The band of the C-C stretch of CH bonded to two C and Hf (the lower in wavenumber of 2 such; 2 modes per cell) at the reacting site after the step O-Hf(C5H5)2Cl* + H2O → O-Hf(C5H5)2(OH)* + HCl (earlier: HfCp2Cl2 binds at O-H and loses Cl as HCl) on α-cristobalite SiO2(101) with 4.9 single silanols per nm² (1.6 nm² cell) was studied in r2SCAN+rVV10 (remark: the product may have lower forms), where its bond length averaged over the stretching bonds equals 1.415 Å and its interatomic force constant along the bond axis, from the Cartesian Hessian equals 29.2 eV/Å².